DFT results

Calculations on LiCd2AlS4 (P-42m) with HSEsol yield a magnetization M of 0.0 Bohr magnetons per atom.
Calculations on RbLi3Br4 (No. 121) with r²SCAN yield a magnetization M of 0.0 Bohr magnetons per atom.
Calculations on PbFe2Te4 (No. 12) with r²SCAN+rVV10 yield a magnetization M of 0.0 Bohr magnetons per atom.
With r²SCAN, we obtain for Sr2InTaO6 (No. 12) a magnetization M of 0.0 Bohr magnetons per atom.
With HSE06, we obtain for BaCa2MgSi2O8 (No. 147) a magnetization M of 0.0 Bohr magnetons per atom.
With r²SCAN+rVV10, we obtain for CsRbTc2Cl6 (No. 225) a magnetization M of 0.0 Bohr magnetons per atom.
With r²SCAN, we obtain for ZrBe5 (No. 191) a magnetization M of 0.0 Bohr magnetons per atom.
Calculations on beta-TaON (No. 14) with r²SCAN+rVV10 yield a magnetization M of 0.0 Bohr magnetons per atom.
With r²SCAN+rVV10, we obtain for Ba2Sn3O7(OH)2 (P-1) a magnetization M of 0.0 Bohr magnetons per atom.
Calculations on CeN (No. 225) with PBE yield a magnetization M of 0.2 Bohr magnetons per atom.
Calculations on SmScSb (No. 139) with PBE (remark: 4f moments left out) yield a magnetization M of 0.0 Bohr magnetons per atom.
Calculations on K2CuMnCl6 (No. 36) with r²SCAN+U+rVV10 yield a magnetization M of 0.4 Bohr magnetons per atom.
With r²SCANh, we obtain for Cs2NaMoF6 (No. 225) a magnetization M of 0.0 Bohr magnetons per atom.
Calculations on Sc2Ni3GaSi4 (No. 72) with r²SCAN yield a magnetization M of 0.0 Bohr magnetons per atom.
Calculations on K2HgSn (No. 63) with r²SCAN+rVV10 yield a magnetization M of 0.0 Bohr magnetons per atom.
With r²SCAN, we obtain for CsDyZnTe3 (No. 63) (remark: 4f moments left out) a magnetization M of 0.0 Bohr magnetons per atom.